Within r²SCAN, a Ga atom (neighbours O at 1.81, 1.81 and 1.85 Å; H at 1.71 Å; nearest metal Ga at 3.09 Å; 1.71 Å from the defect) at interstitial H (charge 0; as H on metal; nearest metals Ga at 1.7 Å, Ga at 2.7 Å, In at 2.9 Å, Ga at 3.0 Å and Ga at 3.1 Å) in amorphous InGaZnO_x (In/Ga/Zn molar ratio 1/2/1) (remark: a learned potential made the glass; this method's Ga and In couplings were 30 to 70% too small in two measured radicals; the isotropic part lacks core polarization; this form is never the stable one in HSE06) is found to have an a_iso for ⁶⁹Ga of -275 MHz, a ⁶⁹Ga hyperfine tensor principal component with the smallest absolute value of -196 MHz, a principal value of A(⁶⁹Ga) with the second-largest magnitude of -311 MHz and a ⁶⁹Ga hyperfine coupling A_zz (largest-magnitude principal value) of -319 MHz.

a single adatom of Cu on W(110) with one quarter of its top-layer sites taken by Ti was studied in transition-state theory on r2SCAN+rVV10 (remark: not checked against measurements; the added element's arrangement is assumed), where its hopping rate per path in the easiest direction at 25 °C equals 1700 s⁻¹, its hopping rate per path in the easiest direction at 100 °C equals 110000 s⁻¹, its hopping rate per path in the easiest direction at 250 °C equals 1.4e+07 s⁻¹ and its hopping rate per path in the easiest direction at 400 °C equals 2e+08 s⁻¹.

Within HSE06 on r2SCAN geometries, an In atom (bonded to 6 O at 2.06 to 2.30 Å) in amorphous InGaZnO4 (cooled at 3 K/ps) (defect-free, quenched sample 5) (remark: such values missed their lab check, which had only other elements; a learned potential made the glass) is found to have a ¹¹⁵In NMR quadrupolar coupling parameter C_Q of -178 MHz.

The band of the symmetric N-H stretch of weakly hydrogen-bonded NH2 bonded to Si (one mode per cell) at the reacting site after the step N-MoCl4* + NH3 → N-MoCl3(NH2)* + HCl (earlier: MoCl5 binds at N-H and loses Cl as HCl; one surface proton had also moved) on β-Si3N4(0001) with 6.0 NH2 and 6.0 NH per nm² (1.5 nm² cell) was studied in r2SCAN+rVV10 (remark: not checked against measurements; the product may have lower forms), where its IR intensity per cell with the field normal to the surface equals 6.8 km/mol.

an O vacancy in a TaN(001)/amorphous HfO2/TaN(001) stack (3.7 Å from the electrode's outer plane at interface 2, in the amorphous HfO2, at a site bonded to 3 Hf, 8.0×10¹³ per cm²) was studied in HSE06 (remark: one site in one model; not checked against measurements), where its defect formation energy at the electrode Fermi level, referenced to O2 molecules equals 6.02 eV, its reaction energy for O scavenging from this site by the electrode, interstitial incorporation in its interior (negative = exothermic) equals 5.49 eV, its energy cost of moving oxygen from this site into an existing nitrogen vacancy in the electrode (negative when favourable) equals 4.48 eV and its ΔE_seg of O from this site to the nearer interface (negative = favourable) equals 1.88 eV.

The germanium-tin pair (Ge_Si–Sn_Si) in low quartz (silica) (charge 0) was studied in r²SCAN, where its q_Bader(Si) for one atom 4.6 Å from the defect center equals 3.25 e and its q_Bader(O) for one atom 5.1 Å from the defect center equals -1.63 e.

Within r²SCAN, substitutional aluminum in titanium (P63/mmc) is found to have a μ(Al) of 0.0 Bohr magnetons, a defect relaxation volume of -2.3 Å³ and a nearest Al–Ti separation of 2.85 Å.

Within PBEsol + Landauer transport, Sn at the Σ5 (210)[001] symmetric tilt grain boundary in fcc Ir (substituting for Ir, 6.05 solute atoms per nm²) (remark: the same calculation in r2SCAN missed its lab check on pure metals' clean boundaries; may not be converged) is found to have a solute-induced increase in specific grain boundary resistance of 0.45 fΩ m², an area-normalized resistance of 0.898 fΩ m², a 1 − T̄ (T̄ = mean electron transmission probability) of 65.0 % and an area-normalised Landauer conductance, G/A of 0.7236 ×10¹⁵ S/m².

One HCl molecule in amorphous SiO2 with one OH group to six Si (modelled as Si36O75H6) (at one cell's bottleneck, in a ring of 7 Si and 7 O atoms, centred 2 Å from the nearest atom of the undisturbed glass, closest contact H to O 1.82 Å) was studied in r2SCAN+rVV10 (remark: not checked against measurements; the glass is a bond-switching model; a lower path may be missing), where its activation energy for permeation, from the gas phase to the top of the easiest path through the glass equals 1.45 eV, its E_TS − E_min for diffusion (TS: highest point of the easiest path through the glass, min: lowest-energy site) equals 1.96 eV and its ZPE correction to the permeation barrier equals 0.07 eV.

the aqueous cleavage of the Sn-O bond of Sn(CH3)(OH)2-OSn(OH)2CH3 (a cluster model of a tin-oxo resist) by HF with H3O⁺ (3 further explicit waters, etchant at 1 mol/L, its parts already together, a path on which the metal first binds the new group) was studied in ωB97M-V/SMD//B3LYP-D4 (remark: this method missed its lab check; the metal has fewer neighbors than in many solids, so may react far more easily than its film; the metal may hold too few waters; ωB97M-V's barriers on metals are below measured ones; forms with a further bridge, which can be much lower, were left out), where its largest free energy barrier at 25 °C measured from the reactants or any preceding minimum equals 45.4 kJ/mol and its log10 of the pseudo-first-order Eyring rate constant per bond in s⁻¹ at 25 °C and 1 mol/L preassociated etchant equals 4.8.

Within ωB97M-V//PBE0-D3(BJ), gaseous Cu(C5Me5) is found to have a multiplicity of the most stable spin state of 1.

the gas-phase reaction SnH3(OEt) → SnH3(OH) + C2H4 was studied in ωB97M-V//PBE0-D3(BJ) (remark: not checked against measurements), where its single-step barrier height in enthalpy at 298 K equals 255.5 kJ/mol, its Δ‡G (one step, 298 K, 1 bar) equals 252 kJ/mol, its Δ‡G (one step, 500 K, 1 bar) equals 250 kJ/mol and its Δ‡G (one step, 700 K, 1 bar) equals 247 kJ/mol.